4H-Ag, -1.2% uniaxial strain along [11-20] by GFN1-xTB (tight binding) → E_strained − E_unstrained 0.342 meV per atom, σ_uniaxial (tensile > 0) -0.622 GPa